Calculated properties

Task: estimate the r2SCAN+rVV10 result for CsAuUS3 (#63).
Answer: formation energy -1.38 eV/atom